{"formula": "GaSb (gallium(III) antimonide)", "sg": "F-43m", "case": "tensile loading in the [221] direction, uniaxial stress state", "xc": "RPBE", "true tensile stress (at 1% tensile strain) [GPa]": 0.72, "true tensile stress (at 2.5% tensile strain) [GPa]": 1.81, "true tensile stress (at 5% tensile strain) [GPa]": 3.36, "true tensile stress (at 7.5% tensile strain) [GPa]": 4.69, "true tensile stress (at 10% tensile strain) [GPa]": 5.77, "true tensile stress (at 12.5% tensile strain) [GPa]": 6.56}
{"formula": "Ru (ruthenium metal)", "sg": "P63/mmc", "case": "ordered As-for-Ru substitution (1 per 16 Ru sites), P-6m2 Ru15As cell, zero net charge, [0001] tensile loading, transverse and shear stresses relaxed", "xc": "RPBE", "true tensile stress (at 12.5% tensile strain) [GPa]": 29.3, "true tensile stress (at 15% tensile strain) [GPa]": 28.1}
{"formula": "Cu (copper)", "sg": "Fm-3m", "case": "ordered Sb-for-Cu substitution (1 per 16 Cu sites), neutral Im-3m Cu15Sb cell, [110] uniaxial tensile loading, all other stresses relaxed to zero", "xc": "PBEsol", "true tensile stress (at 1% tensile strain) [GPa]": 1.19, "true tensile stress (at 2.5% tensile strain) [GPa]": 2.59, "true tensile stress (at 5% tensile strain) [GPa]": 3.87, "true tensile stress (at 6.2% tensile strain) [GPa]": 4.15, "true tensile stress (at 7.5% tensile strain) [GPa]": 4.18, "true tensile stress (at 8.8% tensile strain) [GPa]": 4.04}
{"formula": "CdTe (cadmium(II) telluride)", "sg": "F-43m", "case": "under uniaxial strain perpendicular to (111), in-plane lattice parameters fixed", "xc": "RPBE", "true tensile stress (at 1.2% tensile strain) [GPa]": 0.63, "true tensile stress (at 3% tensile strain) [GPa]": 1.52, "true tensile stress (at 6% tensile strain) [GPa]": 2.80, "true tensile stress (at 9% tensile strain) [GPa]": 3.70, "true tensile stress (at 10.5% tensile strain) [GPa]": 3.93, "true tensile stress (at 11.4% tensile strain) [GPa]": 3.96}